First-principles data

- bare TiN(100) slab, reaction [CH3O3S]* + MoCl5 → Cl* + [CH3O3S]MoCl4* at a full inhibitor layer of methanesulfonic acid (bound by MeSO3H → CH3SO3* + ½ H2; 5.6 per nm²), 1.78 nm² cell, gas at 10 Pa: transition-state theory on r2SCAN+rVV10 (remark: not checked against measurements; from a constrained structure, not a true saddle; the adsorbed precursor is ionized, so this holds only at about one per cell; with estimated vibrations) Arrhenius activation energy of the reaction from the adsorbed state (400 °C) 4.41 eV, log10 of the prefactor of the reaction from the adsorbed state in s⁻¹ (400 °C) 10.8, log10 of the rate constant of the reaction from the adsorbed state in s⁻¹ (400 °C) -22.2
- clean a-HfO2 surface, reaction Mo(PhEt)2 → Mo(PhEt)* + PhEt (Mo(PhEt)2 = bis(ethylbenzene)molybdenum), 1.19 nm² cell: HSE06-D3(BJ)//r2SCAN+rVV10 (remark: not checked against measurements; its electronic state is in doubt; one patch of a glass that a learned potential made) reaction energy (from the separated reactants to the separated products) -1.02 eV
- clean Ru(0001), tris(acetylacetonato)rhodium adsorbed on a full inhibitor layer of aniline (bound by aniline → C6H6N* + ½ H2; 1.9 per nm²), less one molecule per cell,, 1.57 nm² cell: rev-vdW-DF2//r2SCAN+rVV10 (remark: not checked against measurements) molecular adsorption energy (negative if bound) -1.26 eV
- clean W(110), (tert-butylimido)tris(dimethylamido)tantalum adsorbed on a full inhibitor layer of butanethiol (bound by BuSH → C4H9S* + ½ H2; 6.1 per nm²), less one molecule per cell,, 1.48 nm² cell, gas at 10 Pa: transition-state theory on optB88-vdW//r2SCAN+rVV10 (remark: not checked against measurements; the reference layer relaxed to a lower form; with estimated vibrations) log10 of the equilibrium fractional coverage by the intact molecule, ignoring reactions (250 °C) -7.4
- clean Mo(110), reaction [C6H12BO2]* + MoO2Cl2 → Cl* + [C6H12BO2]MoO2Cl* at a full inhibitor layer of pinacolborane (bound by HBpin → BC6H12O2* + ½ H2; 2.6 per nm²), 1.54 nm² cell: optB88-vdW//r2SCAN+rVV10 (remark: not checked against measurements) reaction energy (from the separated reactants to the adsorbed products) -3.58 eV
- clean Cu(111), reaction [C6H6N]* + Ir(MeCp)(chd) → MeCp* + [C6H6N]Ir(chd) (Ir(MeCp)(chd) = (1,3-cyclohexadiene)(methylcyclopentadienyl)iridium) at a full inhibitor layer of aniline (bound by aniline → C6H6N* + ½ H2; 5.4 per nm²), less one molecule per cell,, 1.48 nm² cell, gas at 10 Pa: transition-state theory on optB88-vdW//r2SCAN+rVV10 (remark: not checked against measurements; with estimated vibrations) Arrhenius activation energy of desorption of the gaseous product (250 °C) 1.55 eV, log10 of the rate constant of desorption of the gaseous product in s⁻¹ (250 °C) 1.9
- a-SiO2 slab with 4.1 surface OH per nm², reaction O-H* + Ru(EtCp)2 → O-Ru(EtCp)* + EtCpH (Ru(EtCp)2 = bis(ethylcyclopentadienyl)ruthenium) at a full inhibitor layer of (tert-butyl)(dimethylamino)dimethylsilane (bound by SiMe2(tBu)(NMe2) + H* → SiC6H15* + C2H7N; 2.1 per nm²), 1.45 nm² cell: rev-vdW-DF2//r2SCAN+rVV10 (remark: not checked against measurements; an unconfirmed saddle; one patch of a glass that a learned potential made; the slab has a lower form) transition-state energy (relative to the separated reactants) 1.64 eV, activation barrier (from the adsorbed state) 2.41 eV